According to DFT-PBE, the (11-20) surface of RuRh (R-3m) (5.4 Å thick film) has a surface energy σ of 2.66 J m⁻².

According to DFT-PBE, the (11-20) surface of Ti2Sn (P63/mmc) (9.4 Å film) (remark: doubtful: it includes the strain energy of another functional's geometry) has a surface energy σ of 1.28 J m⁻².

According to DFT-r2SCAN, the (110) surface of ZrHfN2 (P4/mmm) (6.8 Å film) has a surface energy σ of 1.59 J m⁻².

At the SCC-DFTB (tight binding) level, the (110) surface of β-tin elemental silicon (21.9 Å thick film) shows a surface energy σ of 1.08 J m⁻². Experiment gives Si (Fd-3m) a surface energy of 1.81 J/m² (single crystal, (110) face, double cantilever beam).

At the PET-OMAD-S (machine-learned potential) level, the (11-20) surface of ScTaC2 (R-3m) (4.8 Å film) shows a surface energy σ of 3.60 J m⁻².

According to DFT (LDA), the (100) surface of CdHgS2 (Pca21) (10.8 Å film) (remark: doubtful: it includes the strain energy of another functional's geometry) has a surface energy σ of 0.47 J m⁻².

According to DFT-r2SCAN, the (001) surface of WMo<sub>2</sub>Si<sub>6</sub> (C222) (19.8 Å thick film) (remark: doubtful: it includes the strain energy of another functional's geometry) has a surface energy σ of 2.06 J m⁻².

According to DFT-r2SCAN, the (010) surface of PtPd<sub>5</sub>Si<sub>3</sub> (Amm2) (22.2 Å thick film) has a surface energy σ of 1.55 J m⁻².